First-principles data

Task: estimate the transition-state theory on ωB97M-V//PBE0-D3(BJ) result for the gas-phase reaction InMe2(NEtMe) → InMe2(NHMe) + C2H4 (remark: not checked against measurements).
Answer: log10[k∞(200 °C)/s⁻¹] -16.0, log10[k∞(300 °C)/s⁻¹] -10.9 and log10[k∞(400 °C)/s⁻¹] -7.2

Q: What does RPBE//rev-vdW-DF2 give for MoBr* + H* -> Mo* + HBr* on molybdenum(110) (remark: this method puts whole depositions too far uphill)?
A: The ΔE_rxn (species adsorbed separately) is 2.26 eV.

Q: What does r2SCAN give for Si_W at the (112) CTB in W in Im-3m, #229 (remark: not checked against measurements)?
A: The segregation energy at the site closest to the fault plane (negative = bound) is 0.009 eV and the segregation energy at the lowest-energy site near the fault (negative = bound) is -0.366 eV.

Task: estimate the scalar-relativistic r2SCAN result for the F–V pair (neutral atoms, isolated) (lowest-energy state found, separate α and β spatial orbitals).
Answer: ⟨S²⟩ at 0.125 Å 2.00, ⟨S²⟩ at 0.15 Å 2.00, ⟨S²⟩ at 0.2 Å 0.18, ⟨S²⟩ at 0.25 Å 0.00, ⟨S²⟩ at 0.3 Å 0.00 and ⟨S²⟩ at 0.35 Å 0.00

Task: estimate the HSE06 result for the Y–vacancy pair moving on the La sublattice in A-type La2O3 (path: the lowest for long-range travel within one plane, charge -3) (remark: an unconfirmed saddle; not checked against measurements).
Answer: Em 1.89 eV

Q: What does RPBE on rescaled r2SCAN geometries give for the N interstitial in Al3Ru2 in I4/mmm, #139 (most stable position, N coordination: 2 Al + 4 Ru, N precursor: NH3, by-product: H2) (remark: not checked against measurements)?
A: The heat of solution without zero-point correction is 1.72 eV and the ZPE-corrected solution energy (ZPE from r2SCAN) is 1.32 eV.

Q: What does r2SCAN give for an O atom (bonded to 1 In and 2 Zn; to 1 In and 3 Zn without the defect; 1.82 Å from the defect) at an O vacancy (charge +2; the missing O was bonded to 1 In and 2 Zn; nearest metals In at 2.1 Å, Zn at 2.3 Å, Zn at 3.0 Å, Ga at 3.3 Å and Zn at 3.4 Å) in amorphous phase of In-Ga-Zn-O with 1:3:6 cation stoichiometry (remark: not checked against measurements; a learned potential made the glass; without the cell's charged background, about 0.2 eV higher per unit of positive charge; with the core hole its sign may differ)?
A: The initial-state chemical shift of the O 1s binding energy from its mean in the defect-free film is -0.10 eV and the defect-induced initial-state shift in the O 1s binding energy of the same atom is 0.27 eV.

Task: estimate the HSE06 result for Sn at the Ga position neighboring an O monovacancy in GaInO4Zn in P2/m, #10 (ordered cation arrangement, at the O site with 1 Ga and 3 In nearest neighbours, mean distance 2.15 Å, net magnetization 0 μB in charge state +3 and 1 μB in charge state +2, metastable structure in charge state +2) (remark: one charge is never the lowest (negative U); the pair isn't bound at some charges; one vibration describes it poorly; such values missed their lab check).
Answer: Huang–Rhys factor S for relaxation in charge state +3 from the geometry of charge state +2 76, effective phonon energy ħΩ in charge state +3, along the +3/+2 configuration coordinate 17 meV and effective phonon energy ħΩ in charge state +2, along the +3/+2 configuration coordinate 21 meV

Task: estimate the LDA result for wurtzite ZnO with Mg on 66.7% of the cation sites ((0001) film at 0% biaxial strain, one quasi-random Mg32Zn16O48 cell, single domain) (remark: the same calculation in r2SCAN+rVV10 missed its lab check).
Answer: effective thin-film piezoelectric coefficient d33,f (substrate-clamped, along the surface normal) 10.23 pm/V

Task: estimate the r2SCAN + T-matrix and Boltzmann transport result for Mg at the Si position in beta-N4Si3 in P6_3/m, #176 (charge q = 0, 2S = 2, n_def = 1×10²⁰ cm⁻³) (remark: this method missed its lab check; leaves out scattering by the defect's spin or reorientation; this method makes the pure crystal's conductivity far too high; the force constants are rough; sensitive to a small gap between the defect's levels).
Answer: mean phonon-defect scattering rate at 2 THz (mass perturbation only) 0.0023 ns⁻¹, mean phonon-defect scattering rate at 3 THz (mass perturbation only) 0.016 ns⁻¹, mean phonon-defect scattering rate at 4 THz (mass perturbation only) 0.039 ns⁻¹, mean phonon-defect scattering rate at 6 THz (mass perturbation only) 0.25 ns⁻¹, mean phonon-defect scattering rate at 8 THz (mass perturbation only) 0.95 ns⁻¹ and mean phonon-defect scattering rate at 12 THz (mass perturbation only) 1.4 ns⁻¹

Q: What does r2SCAN+rVV10 give for a C atom (bonded to 3 H and N; one of 4 alike) of intact adsorbed SiMe2(NMe2)2 on bare RuAl(110) surface (adsorbed at a surface density of 1.00 × 10¹⁴ per cm²)?
A: The smallest bond length d(C–H) is 1.09 Å, the maximum C–H bond length is 1.10 Å, the bonded C–N distance is 1.49 Å and the vertical offset Δz from the highest non-H atom of the pre-adsorption surface is 3.0 Å.

Task: estimate the rev-vdW-DF2 result for atomic H adsorbate/tetragonal WSi2(112) (Si-terminated).
Answer: net adsorbate charge (Bader partitioning of the electron density) -0.62 e, ΔΦ_ads at an area of 1.24 nm² per adsorbate 0.00 eV and harmonic ν_max of the adsorbate 2017 cm^-1

Q: What does a collision-limit estimate on r2SCAN-D4//PBE0-D3(BJ) give for the gas-phase reaction Sc(OAc)3 → Sc(OAc)2 + OAc (remark: not checked against measurements)?
A: The common logarithm of an upper bound on the high-pressure-limit rate constant in s⁻¹ at 200 °C is -37.9, the common logarithm of an upper bound on the high-pressure-limit rate constant in s⁻¹ at 300 °C is -27.7 and the common logarithm of an upper bound on the high-pressure-limit rate constant in s⁻¹ at 400 °C is -20.6.

Q: What does PBE0-D3(BJ)//ωB97X-D3(BJ) give for the gas-phase dissociative ionization e⁻ + BH2(NHtBu) → BH2⁺ + NHtBu + 2 e⁻ (remark: not checked against measurements)?
A: The 0 K thermochemical limit for the reaction is 14.15 eV.

Task: estimate the HSE06 result for a-In-Zn-O (In:Zn = 1:3) containing an H_i defect (number of atoms: 153, sample index: 4) (remark: a learned potential made the glass; not checked against measurements; the RPA puts such levels lower in energy).
Answer: depth of the (+1/-1) level below the conduction band edge with each charge state at its most stable site and only the hydride counted at -1 -1.01 eV and E_CBM − ε(+1/-1), each charge state in its own ground-state site -0.99 eV

Q: What does r2SCAN+rVV10 give for MoO2Br2 adsorbed on a full inhibitor layer of bis(dimethylamino)dimethylsilane (bound by SiMe2(NMe2)2 → SiC4H12N* + C2H6N*; 1.1 per nm²), less one molecule per cell, on bare TiN(100) (1.78 nm² cell) (remark: not checked against measurements; its electronic state is in doubt)?
A: The E_ads of the molecule (negative = bound) is -5.11 eV.